Computed values

GFN1-xTB (tight binding) run on Co4NiSi10 (I4/m), -1.5% biaxial strain in the (001) plane finished: volume per atom = 13.7 Å³ per atom
RPBE run on CoNi3Sn4 (R3) finished: volume per atom = 17.0 Å³ per atom